Computed values

Crystal & Space group & Case & Method & Remark & Result \\
\hline
a-In-Ga-O (cation ratio In:Ga = 1:5) & - & Ga atom (bonded to 4 O; 3.18 Å from the defect) at an O vacancy holding two H (charge 0; as two H on metals; the missing O was bonded to 3 Ga; nearest metals Ga at 1.9 Å, Ga at 2.0 Å, Ga at 2.1 Å, Ga at 3.7 Å and Ga at 3.9 Å) & LAK on r²SCAN geometries & such values missed their lab check; a learned potential made the glass & gallium-71 quadrupolar coupling C_Q -19.6 MHz \\
RhAl & #221 & vacancy-mediated niobium diffusion, on Rh's site, paired with a vacancy of Rh, rich limits set by the pure elements or spontaneous vacancies, ignoring other compounds & RPBE on r²SCAN geometries & the same calculation in r2SCAN missed its lab check; an upper bound; diffusion in real samples may be far faster & activation energy of diffusion with equilibrium vacancies, Rh-rich 4.72 eV; activation energy of diffusion with equilibrium vacancies, Al-rich 3.14 eV \\
a-In-Ga-O (cation ratio In:Ga = 1:2) & - & O atom (bonded to 1 In and 2 Ga; 2.70 Å from the defect) at an O vacancy holding one H (charge +1; as H on metal; the missing O was bonded to 3 Ga; nearest metals Ga at 1.9 Å, Ga at 1.9 Å, Ga at 2.6 Å, In at 3.2 Å and Ga at 3.3 Å) & HSE06 on r²SCAN geometries & such values missed their lab check; a learned potential made the glass & C_Q(¹⁷O) 4.86 MHz \\
defect complex of an oxygen vacancy and an added fluorine atom near the a-HfO$_{2}$/a-Al$_{2}$O$_{3}$ heterointerface & - & 1.9 Å into the amorphous HfO2 from interface 1 & HISS & one site in one model; a metastable level in HSE06; the same calculation in HSE06 missed its lab check & defect level (0/-1) above E$_{V}$ of a-HfO$_{2}$ 5.13 eV \\
2H-phase MoS$_{2}$ (P63/mmc) with 3.12% Ta-for-Mo substitution (dopant concentration 5.8×10²⁰ cm⁻³) & - & bulk layered crystal, periodic array of neutral dopants, at the undoped r2SCAN+rVV10 lattice, no spin-orbit coupling & LAK on r²SCAN+rVV10 geometries & not checked against measurements & E_K − E$_{c}$ in the undoped host 0.038 eV; change on doping in the energy of the conduction valley at K relative to the band edge 0.006 eV \\
a-Ga-Zn-O (cation ratio Ga:Zn = 1:2) & - & Zn atom (bonded to 5 O; 3.90 Å from the defect) at an O vacancy holding one H (charge +1; as H on metal; the missing O was bonded to 1 Ga and 3 Zn; nearest metals Ga at 1.7 Å, Zn at 2.2 Å, Zn at 2.3 Å, Zn at 2.6 Å and Zn at 3.4 Å) & r²SCAN & such values missed their lab check; a learned potential made the glass & ⁶⁷Zn quadrupolar coupling constant C_Q -23.4 MHz; quadrupolar asymmetry parameter η$_{Q}$ 0.34 \\
CdTe (F-43m) with P replacing 3.12% of the Te atoms (4.5×10²⁰ cm⁻³) & - & periodic array of neutral dopants, at the undoped r2SCAN+rVV10 lattice, site symmetry -43m & r²SCAN & not checked against measurements & average distance from P to its nearest neighbors 2.506 Å; distance of P from the ideal lattice position 0.00 Å; average bond length of the replaced host atom before doping 2.822 Å \\
•Ga≡N3 defect near the Al$_{2}$SiO$_{5}$/GaN(0001) interface & - & 0.9 Å into the GaN from interface 1, the Ga face, (0001), of GaN against Al2SiO5, total charge 0, reaction: among the atoms of Ga• + H2, a step that breaks H-H and forms Ga-H & HSE & one path at one site in one model; a more direct path may be much lower; the end was held apart, and is no minimum; not checked against measurements & E$_{a}$,rev 0.17 eV \\
one Cl atom on suspended graphene containing a double vacancy with its 4 rim C atoms replaced by O & - & at the transition state for passing through & HSE06-D3(BJ) on r²SCAN+rVV10 geometries & bonds of the sheet break open; the spin state depends on the k-mesh & total magnetization 1 μ_B \\
hydroxylated α-Al2O3(0001), with 15.3 bridging OH per nm² & - & band of the Al-O stretch of OH bonded to two Al and Hf (one mode per cell) at the reacting site after the step O-H* + HfI4 → O-HfI3* + HI, 1.4 nm² cell & GGA-PBEsol & not checked against measurements; the product may have lower forms; less sure, as it couples to atoms that were held; rough, from few k-points & infrared band strength per cell, summed over the two in-plane axes 220 km/mol \\
a-Ga-Zn-O (cation ratio Ga:Zn = 1:1) & - & O atom (bonded to 1 Ga and 3 Zn; to 1 Ga and 2 Zn without the defect; 3.10 Å from the defect) at interstitial H (charge -1; as H on metal; nearest metals Zn at 1.6 Å, Zn at 1.7 Å, Ga at 2.8 Å, Ga at 3.3 Å and Zn at 3.4 Å) & r²SCAN & such values missed their lab check; a learned potential made the glass; usually not the lowest form at this charge; includes a lasting rearrangement of the glass; the sign means little, as η is near 1 & C_Q(¹⁷O) -2.39 MHz; quadrupolar asymmetry parameter η$_{Q}$ 0.95 \\
ZB GaAs & - & oxygen on the arsenic site paired with tin on the gallium site (O$_{As}$–Sn$_{Ga}$), charge 0, atom: O with 3 Ga at 2.00 Å, part of the defect & PBEsol ΔSCF on r²SCAN geometries & such values missed their lab check; one k-point can split like atoms by about 0.3 eV; less sure, as charge may have moved towards the hole & O 1s XPS chemical shift vs. O on the As site (q = +1) -0.50 eV \\
beta-Si3N4 & P63/m & C on Si's site next to C on Si's site, net spin 0 μB at charge -2 and 1 μB at charge -3, in a metastable form at charge -2 & r²SCAN & it has rearranged away from the named sites; one charge is never the lowest (negative U); such energies were too low in their lab check & vertical transition energy for radiative electron capture, initial charge state -2 0.10 eV; vertical photoionization energy for electron emission from charge state -3 3.65 eV; classical (Franck-Condon) emission energy for radiative hole capture at charge -3 1.34 eV; vertical excitation energy from the VBM to the defect level, initial charge state -2 4.89 eV \\
the reaction SiHCl3* → SiCl3* + H* on Si-terminated tetragonal MoSi2(112) precovered with 6.5 Br per nm² & - & 1.24 nm² cell & r²SCAN+rVV10//rev-vdW-DF2 & the same calculation in rev-vdW-DF2 missed its lab check on clean surfaces' barriers; the surface itself rearranges; the layer rearranges into a lower form than its reference; the layer has a lower arrangement that the search missed; counts from the reactant's rearranged layer; the top may be too high, as its layer is in a higher form than the reactant's & activation barrier relative to the adsorbed reactant 1.50 eV \\
hexagonal GaN & - & fluorine on the nitrogen site paired with magnesium on the gallium site (F$_{N}$–Mg$_{Ga}$), charge 0, spin 1/2, about C1 symmetry, nucleus: Ga with 4 N at 1.94 to 1.95 Å, 3.14 Å from the atom with the most spin & HSE & this charge is never the stable one & ⁶⁹Ga nuclear quadrupole coupling eQV_zz/h 2.49 MHz; electric field gradient asymmetry parameter 0.59; integrated spin magnetization in the atom's Voronoi volume 0.010 electrons; integrated s spin density inside the atomic PAW sphere 0.004 electrons; integrated p spin density inside the atomic PAW sphere 0.004 electrons; d contribution to the site's PAW-sphere spin magnetisation 0.002 electrons \\
amorphous In-Ga-Zn-O (In:Ga:Zn = 3:1:1) & - & 12 non-hydroxyl O atoms (those within 4 Å of the defect) at interstitial H (charge +1; as a hydroxyl; nearest metals In at 2.6 Å, Ga at 2.7 Å, In at 2.7 Å, In at 2.8 Å and In at 2.8 Å) & r²SCAN & not checked against measurements; a learned potential made the glass; without the cell's charged background, about 0.2 eV higher per unit of positive charge & mean initial-state ΔE$_{B}$(O 1s) relative to the same atoms with no defect 0.14 eV \\
surface reaction HCOOH(ads) → CHOH(ads) + O(ads) on Cp-covered Rh(111) (1.3 Cp nm⁻²) & - & 1.57 nm² cell & rev-vdW-DF2 & not checked against measurements & reaction energy for separately adsorbed reactants and products 0.13 eV \\
alpha-quartz SiO$_{2}$ & - & aluminum on the silicon site paired with an interstitial lithium atom (Al$_{Si}$–Li$_{i}$), charge -1, spin 1/2, about C1 symmetry, nucleus: Li with 4 O at 1.83 to 1.96 Å, 1 Al at 2.56 Å and 1 Si at 2.62 Å, part of the defect, 3.45 Å from the atom with the most spin & DD-PBE0 on HSE06 geometries & this charge is never the stable one & a$_{iso}$(⁷Li) 10.5 MHz; ⁷Li dipolar hyperfine coupling T (A∥ = a$_{iso}$ + 2T) 1.59 MHz; C$_{Q}$(⁷Li) 0.07 MHz; integrated spin magnetization in the atom's Voronoi volume 0.014 electrons \\
gaseous SiMe3(tBu) & - & name: (tert-butyl)trimethylsilane & binary-encounter-Bethe (BEB) theory on G0W0 levels//ωB97X-D3(BJ) & not checked against measurements & total electron-impact ionization cross section at 70 eV 25.3 Å²; total electron-impact ionization cross section at 100 eV 24.2 Å²; total electron-impact ionization cross section at 200 eV 18.8 Å²; total electron-impact ionization cross section at 500 eV 10.8 Å²; total electron-impact ionization cross section at 1000 eV 6.49 Å² \\
monoclinic ZrO$_{2}$ & - & carbon on the oxygen site paired with yttrium on the zirconium site (C$_{O}$–Y$_{Zr}$), charge +2, spin 1/2, on the O site with 3 Zr at a mean 2.09 Å, about C1 symmetry, nucleus: O with 4 Zr at 2.13 to 2.32 Å, 2.59 Å from the atom with the most spin & HSE & - & isotropic ¹⁷O HFCC -7.79 MHz; anisotropic part b of the ¹⁷O hyperfine interaction (A∥ = a$_{iso}$ + 2b) -2.26 MHz; eQV_zz/h at the ¹⁷O nucleus -1.07 MHz; electric field gradient asymmetry parameter 0.51; integrated spin magnetization in the atom's Voronoi volume 0.018 electrons; integrated s spin density inside the atomic PAW sphere 0.001 electrons \\
reactant complex of the gas-phase protolysis Rh(Me-amd)(CO)2 + HBr → RhBr(CO)2 + HMe-amd & - & singlet; HMe-amd: N,N'-dimethylacetamidine, Me-amd: N,N'-dimethylacetamidinate & ωB97X-D3(BJ) & - & entropy relative to the separated reactants at 298 K and 1 bar -140.7 J/(mol K); rhodium–hydrogen interatomic distance for the additional bond joining the reactants 2.03 Å; Rh-H Mayer bond order (extra bond between the reactants) 0.13; net charge of the first reactant fragment from Hirshfeld population analysis 0.12 e \\
a regular Ge-Ge bond near the interface of nitrided GeO2 on Ge(001) & - & 0.1 Å into the amorphous GeO2 from interface 2, at a site bonded to 3 Ge + 1 O & HSE & one site in one model; one charge is only metastable; this method missed its lab check & (0/-2) charge transition level above the Ge VBM 1.26 eV; E$_{CBM}$(Ge) − ε(0/-2) -0.59 eV; defect level (0/-2) above E$_{V}$ of a-GeO$_{2}$ 4.61 eV; trap depth below the conduction band of amorphous GeO$_{2}$, 0/-2 transition 0.58 eV \\
layered hexagonal (held flat) AlN with Mg on 25% of the cation sites and V on 12.5% of the cation sites & - & stress-free, one quasi-random Al30Mg12V6N48 cell & r²SCAN+rVV10 & - & effective number of nearest neighbors of Al 4.6; average bond length of Al 1.953 Å; effective number of nearest neighbors of V 4.3; average bond length of V 1.886 Å; effective number of nearest neighbors of Mg 4.8; average bond length of Mg 2.068 Å \\
•Si≡O3 defect near the SiO$_{2}$/Si(110) interface & - & 4.3 Å into the amorphous SiO2 from interface 2, total charge 0, reaction: Si• + HCl → Si-Cl + H & r²SCAN & one path at one site in one model; not checked against measurements & total-energy change from separated reactants to separated products -0.22 eV \\
the aqueous oxidation of the Si-H bond of Si(SiH3)2(OH)-H (a cluster model of silicon) by H2SO5 & - & 3 further explicit waters, etchant at 1 mol/L, its parts already together, an alternative to the lowest path found, one-step oxidation & ωB97M-V/C-PCM//B3LYP-D4 & this method missed its lab check; probably too high, as this functional overestimates saddles with a long O-O bond & activation free energy at 25 °C (largest rise from the reactants or any earlier minimum) 133.0 kJ mol⁻¹ \\
a-In-Zn-O (cation ratio In:Zn = 2:1) & - & O atom (bonded to 4 In at 2.08 to 2.32 Å), defect-free, quenched sample 4 & r²SCAN & such values missed their lab check; a learned potential made the glass & C_Q(¹⁷O) 3.49 MHz; quadrupolar asymmetry parameter η$_{Q}$ 0.47 \\
bare Ta(110) & - & surface Ta atom (bonded to 10 Ta, and to 2 C and 2 O of the adsorbate; level with the adsorbate-free surface's top heavy atom; one of 2 alike) beside the adsorbed product of the step W(CO)5* → W(CO)4* + CO* (earlier: W(CO)6 dissociates at its bond to CO), coverage 0.81 per nm² & PBEsol ΔSCF on r²SCAN+rVV10 geometries & its lab check passed, but had no case like this; the product may have lower forms & E$_{B}$(Ta 4f7/2) (E$_{F}$ = 0, calibrated to one experimental line) 22.28 eV; Ta 4f7/2 core-level shift with respect to the substrate line 0.71 eV \\
amorphous In-Ga oxide (In:Ga = 3:1) & - & O atom (neighbours Ga at 1.86 Å (which has 5 O), In at 2.15 Å (6 O), In at 2.15 Å (6 O), In at 2.27 Å (6 O)), defect-free, quenched sample 6 & r²SCAN ΔSCF & not checked against measurements; a learned potential made the glass & core-electron binding energy shift ΔCEBE of O 1s from the O mean in the defect-free film 0.18 eV \\
the reaction Ru(acac)3(g) + 2 CH3OH(g) → Ru(s) + Hacac(g) + 9/2 CH3CHO(g) + 3/2 CH2CO(g) & - & Hacac: acetylacetone (enol), acac: acetylacetonate & ωB97M(2) with measured sublimation enthalpies & the same calculation in ωB97M-V missed its lab check & 298 K reaction enthalpy 2.79 eV \\
Si(100)-(2×1) surface with all dimers doubly occupied by Cl (one per dimer atom) & - & one impact of a neutral 50 eV Ar atom, incident at 55° from the normal, on a line that passes 0.91 Å from Cl 1.9 Å above the top and 1.65 Å from Si 1.2 Å below the top, slab at 0 K & RPBE molecular dynamics & not checked against measurements; one trajectory, not a mean & number of original slab bonds still broken between the remaining atoms after relaxation 2; count of newly formed bonds among the remaining slab atoms after relaxation 1 \\
C & Fd-3m & B on C's site next to interstitial H, net spin 0 μB at charge 0 and 1 μB at charge -1 & DD-r²SCAN & the pair isn't bound at some charges & mass-weighted structural difference ΔQ = (Σ m$_{i}$ ΔR_i²)^½ between charge states 0 and -1 2.48 amu^½ Å; maximum ionic displacement between the 0 and -1 charge states 1.18 Å \\
reaction of MoF$_{6}$ with CH$_{3}$CH$_{2}$OH to form Mo(CH$_{3}$CH$_{2}$O)F$_{5}$ and HF in the gas phase & - & - & PBE0-D3(BJ)//ωB97X-D3(BJ) & the same calculation in ωB97M-V missed its lab check on transition metals' reaction enthalpies & reaction enthalpy ΔH$_{r}$ (298 K) -40.4 kJ mol⁻¹ \\